Calculations on an O atom (bonded to 1 In, 1 Ga and 2 Zn; 3.45 Å from the defect) at interstitial H (charge +1; as a hydroxyl; nearest metals Ga at 2.3 Å, Ga at 2.7 Å, Zn at 2.7 Å, In at 2.8 Å and Zn at 3.0 Å) in non-crystalline InGaZnO4 formed by cooling at 270 kelvin per picosecond with HSE06 on r²SCAN geometries (remark: such values missed their lab check; a learned potential made the glass) yield a ¹⁷O quadrupolar coupling constant C_Q of 1.89 MHz.